Calculated properties

bare Ru(0001), C atom (bonded to 2 H and O, and to Ru of the surface) of intact adsorbed HCHO, coverage 0.99 per nm²; r2SCAN ΔSCF on r2SCAN+rVV10 geometries (remark: not checked against measurements); ΔBE(C 1s) vs. C bonded to 2 H and O in HCHO(g) (adsorbate-free surface work function added) -5.42 eV; initial-state part of the C 1s shift (relative to C bonded to 2 H and O in gaseous HCHO, after adding the adsorbate-free surface's work function) -0.80 eV; final-state (screening) part of the C 1s shift (relative to C bonded to 2 H and O in gaseous HCHO, after adding the adsorbate-free surface's work function) -4.62 eV
α-cristobalite SiO2(101) with 4.9 single silanols per nm², C atom (in C6H19N3Sb; bonded to 3 H and N; C-N 1.45 Å; one of 4 alike) of reacted Sb(NMe2)3 (turned into C6H19N3Sb (with H from the slab, on O)), coverage 0.61 per nm²; HSE06 ΔSCF on r2SCAN+rVV10 geometries (remark: not checked against measurements; other products may be lower; less sure, as electrons probably drifted into a level that the hole pulls down); core-level C 1s binding-energy shift (relative to C bonded to 3 H and N in gaseous Sb(NMe2)3) 0.26 eV